Compound  Space group  Functional  Formation energy [eV per atom]
Li$_2$O$_3$Tc  C2/c, no. 15  DFT-r2SCAN  -2.01
AuCu$_6$Pt$_3$  P2$_1$/m, no. 11  DFT-r2SCAN  -0.14
CF$_2$Sc$_2$  R$\bar{3}$m, no. 166  r2SCAN+rVV10  -2.71
Mn$_2$NbO$_{12}$V$_3$  C2/m, no. 12  r2SCAN+U  -2.45